Calculated properties

crystal  symmetry  system  functional  remark  largest principal value of the r2SCAN+U BTE lattice thermal conductivity tensor at 300 K [W/(m K)]  orientation-averaged κ_ph at 300 K with all elements monoisotopic (Boltzmann transport, r2SCAN with a Hubbard U correction) [W/(m K)]  lattice thermal conductivity along the a axis at 300 K from the Boltzmann transport equation with r2SCAN+U [W/(m K)]  lattice thermal conductivity along the b axis at 300 K (BTE, r2SCAN+U) [W/(m K)]  lattice thermal conductivity along the c axis at 300 K (BTE, r2SCAN+U) [W/(m K)]
orthorhombic CaV2O5  Pmmn, orthorhombic  temperature: 300  r²SCAN+U  without scattering by spins  8.23  6.39  6.56  8.23  4.29